Simulation summary

| Formula | Case | Functional | Remark | Reaction enthalpy at 298 K [eV] |
|---|---|---|---|---|
| the reaction Mo(C6H6)2(g) + 3 (CH3)2NNH2(g) → Mo(s) + 3 CH3NCH2(g) + 9/2 C2H4(g) + 3 HCN(g) | - | CCSD(T) with measured sublimation enthalpies | - | 2.96 |
| the reaction Pt(CH3)2(CO)2(g) + SiH3CH3(g) → PtSi(s) + 2 CO(g) + 3/2 H2(g) + 3 CH3(g) | - | CCSD(T) with measured sublimation enthalpies and rev-vdW-DF2's formation energy of the solid | - | 3.60 |
| the reaction Ru(PhEt)(chd)(g) + 11 O2(g) → Ru(s) + C6H6(g) + 8 CO2(g) + 6 H2O(g) | PhEt: ethylbenzene, chd: 1,3-cyclohexadiene | ωB97M-V with measured sublimation enthalpies | this method missed its lab check | -48.20 |
| reaction RhCp(CO)2(g) + 2 Al(C2H5)3(g) → RhAl(s) + AlCp(g) + 6 C2H4(g) + 2 CO(g) + 3 H2(g) | - | ωB97M(2) with measured sublimation enthalpies and rev-vdW-DF2's formation energy of the solid | the same calculation in ωB97M-V missed its lab check | 4.49 |
| the reaction Ru(acac)3(g) + 15 SiHCl3(g) → RuSi(s) + 15/2 SiCl4(g) + 13/2 SiCl2(g) + 15/2 C2H2(g) + 7/2 H2(g) + 2 HCl(g) + 6 H2O(g) | acac: acetylacetonate | ωB97M(2) with measured sublimation enthalpies and rev-vdW-DF2's formation energy of the solid | the same calculation in ωB97M-V missed its lab check | 25.24 |
| the reaction Cu(hfac)2(g) + 4 [AlH(CH3)2]2(g) → CuAl2(s) + 2 Al(hfac)(CH3)2(g) + 4 Al(CH3)3(g) + 4 H2(g) | hfac: hexafluoroacetylacetonate | ωB97M(2) with measured sublimation enthalpies and rev-vdW-DF2's formation energy of the solid | the same calculation in ωB97M-V missed its lab check | -2.81 |
| reaction Co(CO)3(NO)(g) + 2 SiH3N(CH3)2(g) → CoSi2(s) + CH3NCH2(g) + HCN(g) + 4 CO(g) + 6 H2(g) + 1/2 N2(g) | - | ωB97M(2) with measured sublimation enthalpies and rev-vdW-DF2's formation energy of the solid | the same calculation in ωB97M-V missed its lab check | 3.84 |
| reaction Ir(MeCp)(chd)(g) + 12 NH3(g) → Ir(s) + 12 HCN(g) + 39/2 H2(g) | chd: 1,3-cyclohexadiene | CCSD(T) with measured sublimation enthalpies | - | 19.96 |
| reaction 2 NiCp2(g) + 1/2 Si2Cl6(g) + 7/2 H2(g) → Ni2Si(s) + 4 CpH(g) + 3 HCl(g) | - | ωB97M(2) with measured sublimation enthalpies and rev-vdW-DF2's formation energy of the solid | the same calculation in ωB97M-V missed its lab check | 0.82 |
| reaction of 1 mol of Rh(CH2CHCH2)(CO)2 gas with 1/4 mol of O2 gas yielding 1 mol of solid Rh, 5/6 mol of CH3CHCH2 gas and 5/2 mol of CO gas | - | ωB97M-V with measured sublimation enthalpies | this method missed its lab check | -1.04 |
| the reaction W(CO)6(g) → W(s) + 6 CO(g) | - | ωB97M(2) with measured sublimation enthalpies | the same calculation in ωB97M-V missed its lab check | 3.42 |
| reaction Ni(dmap)2(g) + 2/3 Si3H8(g) → NiSi2(s) + 2 CH3N(CH3)CH2C(CH3)O(g) + 11/3 H2(g) | dmap: 1-dimethylamino-2-propoxide | ωB97M-V with measured sublimation enthalpies and rev-vdW-DF2's formation energy of the solid | this method missed its lab check | -0.90 |